Calculated properties

We ran ωB97X-D3(BJ) on gas-phase ligand exchange between W(CH3)3Cl3 and Al(CH3)3 to form W(CH3)4Cl2 and Al(CH3)2Cl and found that its first reactant's reacting W–Cl bond length is 2.32 Å, its first-reactant Mayer bond order for the W–Cl bond that undergoes reaction is 1.08, its Hirshfeld atomic charge on tungsten in reactant 1 is 0.60 e, its length of the reacting Al–C bond in the second reactant is 1.96 Å, its Al–C Mayer bond order in the second reactant (reacting bond) is 1.05 and its aluminum partial charge in reactant 2 (Hirshfeld scheme) is 0.59 e.